First-principles data

formula  symmetry  case  theory  remark  result
Sn2S3Se  Cm  2D sheet, 3-layer stack  r²SCAN+D3(BJ)-ATM  doubtful  hole eff. mass (directional harmonic avg.) 0.481 m_0
Zn2SeTe  P3m1  -  PBE+D3(BJ)  -  hole eff. mass (directional harmonic avg.) 0.196 m_0
ZrSnGeSiO8  I-4  -  PBEsol  doubtful  hole eff. mass (directional harmonic avg.) 1.346 m_0
KTaO3  R-3  -  PW91  -  hole eff. mass (directional harmonic avg.) 2.292 m_0
WSSe  P-3m1  2D sheet, 2-layer stack  r²SCAN+D3(BJ)  -  hole eff. mass (directional harmonic avg.) 0.783 m_0
BaSr3Sn4O12  P-42m  -  PBEsol  doubtful  hole eff. mass (directional harmonic avg.) 2.362 m_0
CrBr3  -  2D sheet  PBE  -  hole eff. mass (directional harmonic avg.) 3.465 m_0; largest atomic spin magnetic moment 2.776 Bohr magnetons
Mg8ZnCdO10  P2/m  -  PBE  -  hole eff. mass (directional harmonic avg.) 1.125 m_0; enthalpy of mixing ΔH_mix from the R-3m end members Mg4CdO5 and Mg4ZnO5 10.63 meV atom⁻¹
MgCd3Hg2Zn2Te8  C2  -  GLLB-SC  -  hole eff. mass (directional harmonic avg.) 0.175 m_0
SnSiO4  Pmn21  -  PBEsol  -  hole eff. mass (directional harmonic avg.) 1.546 m_0; highest phonon frequency at q = 0 for the cell used in the calculation 863.2 cm⁻¹
Mg3Hg2S2Te3  Cm  -  LDA  -  hole eff. mass (directional harmonic avg.) 0.493 m_0
In3Ga5Al2Sb10  Pm  -  r2SCAN  doubtful: the gap is so narrow that the bands may be inverted  hole eff. mass (directional harmonic avg.) 0.069 m_0